{"compound": "otherwise H-covered Si(111)", "system": "reaction Br* + H* → HBr(g) (recombinative desorption) at two neighbouring top atoms (Si-Br and Si-H), 1.15 nm² cell", "method": "r2SCAN+rVV10", "remark": "its k-points omit Γ, so the gap may be too wide", "vacuum-referenced highest occupied level of the unreacted slab [eV]": -5.20, "energy of the slab's lowest unoccupied state relative to the vacuum level before reaction [eV]": -3.94, "highest occupied orbital energy E_HOMO of the reacted slab (vacuum level at zero, any gaseous product desorbed) [eV]": -5.04, "slab LUMO energy relative to vacuum after the reaction step (any gaseous product removed) [eV]": -3.99}
{"compound": "amorphous SiO2 with a surface OH density of 4.1 nm⁻²", "system": "reaction O-H* + O-Nb(OEt)4* → (O)2Nb(OEt)3* + EtOH (later ligand exchange; following O-H* + Nb(OEt)5 → O-Nb(OEt)4* + EtOH; the grafted Nb is bonded to one O and one OH of the surface), slab area 1.45 nm² per cell", "method": "r2SCAN+rVV10", "remark": "one patch of a glass that a learned potential made", "vacuum-referenced highest occupied level of the unreacted slab [eV]": -6.60, "energy of the slab's lowest unoccupied state relative to the vacuum level before reaction [eV]": -2.28, "outward dipole change Δμ per cell (TS − initial surface) [e Å]": 0.28}
{"compound": "hydroxylated Al2O3(0001) of the α phase, with 15.3 bridging OH groups per nm²", "system": "reaction O-GaMe2* + H2O → O-GaMe(OH)* + CH4 (co-reactant's ligand exchange; following O-H* + GaMe3 → O-GaMe2* + CH4; the grafted Ga is bonded to one O and one OH of the surface), slab area 1.37 nm² per cell", "method": "r2SCAN+rVV10", "highest occupied orbital energy E_HOMO of the reacted slab (vacuum level at zero, any gaseous product desorbed) [eV]": -6.11, "slab LUMO energy relative to vacuum after the reaction step (any gaseous product removed) [eV]": -1.05, "reaction-induced change in the cell's outward surface dipole, with any gaseous byproduct removed, relative to the surface before the step [e Å]": -0.21}
{"compound": "fluorinated monoclinic ZrO2(001), with 7.5 bridging F per nm²", "system": "etch step *ZrF2 + *O + HF(g) + H2O(g) → *ZrF2-F + *O-H + H2O(g) (HF splitting its H-F bond over ZrF2 and O, with H2O as the proton's relay), supercell cross-section 1.07 nm²", "method": "r2SCAN+rVV10", "vacuum-aligned HOMO level of the starting slab [eV]": -8.13, "slab LUMO energy vs. vacuum before the reaction step [eV]": -3.71, "highest occupied orbital energy ε_HOMO of the slab relative to E_vac (post-step, any volatile product removed) [eV]": -8.20, "lowest unoccupied energy level of the slab relative to vacuum after the reaction step and removal of any gaseous product [eV]": -3.79}
{"compound": "pristine (010) facet of β-phase Ga2O3", "system": "etch step CH2F2(g) → CH2F (on 1 O) + F (on 2 Ga), with the surface's O-Ga formed (CH2F2 breaking its C-F bond), supercell cross-section 1.37 nm²", "method": "r2SCAN+rVV10", "remark": "the surface is metastable, as it has a lower form", "vacuum-aligned HOMO level of the starting slab [eV]": -6.44, "slab LUMO energy vs. vacuum before the reaction step [eV]": -4.57, "dipole change Δμ per cell along the outward surface normal (TS minus starting surface) [e Å]": 0.03}
{"compound": "AlN(11-20) (clean surface)", "system": "reaction CBr4(g) → CBr3* + Br* (dissociative adsorption; CBr3 goes to the N atom and Br to the Al atom) at two bonded surface atoms (bare Al and bare N), slab area 1.07 nm² per cell", "method": "r2SCAN+rVV10", "remark": "its k-points omit Γ, so the gap may be too wide", "vacuum-referenced highest occupied level of the unreacted slab [eV]": -6.06, "energy of the slab's lowest unoccupied state relative to the vacuum level before reaction [eV]": -2.03, "highest occupied orbital energy E_HOMO of the reacted slab (vacuum level at zero, any gaseous product desorbed) [eV]": -5.73, "slab LUMO energy relative to vacuum after the reaction step (any gaseous product removed) [eV]": -4.52}
{"compound": "β-Si3N4(0001) with 6.0 Cl and 6.0 NH per nm²", "system": "etch step (*N)2(*NH)SiCl + HF(g) + H2O(g) → (*N)(*NH)SiClF + *NH + H2O(g) (HF breaking the Si-N back bond (to *N), with H2O as the proton's relay), 1.50 nm² cell", "method": "r2SCAN+rVV10", "remark": "one edge is a state of the slab's back", "vacuum-aligned HOMO level of the starting slab [eV]": -6.42, "slab LUMO energy vs. vacuum before the reaction step [eV]": -1.85, "highest occupied orbital energy ε_HOMO of the slab relative to E_vac (post-step, any volatile product removed) [eV]": -6.50, "lowest unoccupied energy level of the slab relative to vacuum after the reaction step and removal of any gaseous product [eV]": -1.90}
{"compound": "H/Ge(100)-(2×1) with H-Ge-Ge-H dimers", "system": "etch step (*Ge)2(*GeH)Ge• + Cl2(g) → (*Ge)2(*GeH)GeCl + Cl(g) (the dangling bond taking Cl from Cl2), supercell cross-section 1.28 nm²", "method": "r2SCAN+rVV10", "remark": "its k-points omit Γ, so the gap may be too wide", "vacuum-aligned HOMO level of the starting slab [eV]": -4.93, "slab LUMO energy vs. vacuum before the reaction step [eV]": -4.18}
{"compound": "H-covered Si(001)-2×1, strained by −3.0% in its plane", "system": "neutral In atom on Si's site, 2.22 nm² cell", "method": "r2SCAN+rVV10", "remark": "its k-points omit Γ, so the gap may be too wide", "slab HOMO level with In in the outermost atomic layer, relative to vacuum [eV]": -4.92, "LUS of the slab with In in the top atomic layer vs. E_vac [eV]": -4.63, "E_HOMO of the slab with In in the second atomic layer, referenced to the vacuum level [eV]": -4.83, "lowest unoccupied level of the slab with indium in the second atomic layer, relative to vacuum [eV]": -4.68}
{"compound": "hydrogen-covered AlN(000-1)", "system": "neutral As atom on N's site, 3/4 of top-layer atoms capped by H, 1.00 nm² supercell", "method": "r2SCAN+rVV10", "remark": "includes a rearrangement of the surface; its k-points omit Γ, so the gap may be too wide", "highest occupied level of the slab (with As in the top atomic layer (a covered site), relative to vacuum) [eV]": -4.47, "lowest unoccupied level of the slab (with As in the top atomic layer (a covered site), relative to vacuum) [eV]": -0.94, "highest occupied level of the slab (with As in the top atomic layer (a threefold site), relative to vacuum) [eV]": -4.68, "lowest unoccupied level of the slab (with As in the top atomic layer (a threefold site), relative to vacuum) [eV]": -0.94}
{"compound": "H-adsorbed monolayer MoS2 at a coverage of 1.4 H nm⁻²", "system": "1.40 nm^2 surface supercell", "method": "r2SCAN+rVV10", "valence band maximum of the slab relative to vacuum [eV]": -5.32, "conduction band minimum of the slab relative to vacuum [eV]": -4.21}
{"compound": "InP(110) (clean surface)", "system": "reaction Zn(C2H5)2(g) → ZnC2H5* + C2H5* (dissociative adsorption; ZnC2H5 goes to the P atom and C2H5 to the In atom) at two top atoms that face each other across a trough (bare In and bare P), slab area 1.47 nm² per cell", "method": "r2SCAN+rVV10", "remark": "its k-points omit Γ, so the gap may be too wide", "vacuum-referenced highest occupied level of the unreacted slab [eV]": -5.61, "energy of the slab's lowest unoccupied state relative to the vacuum level before reaction [eV]": -3.66}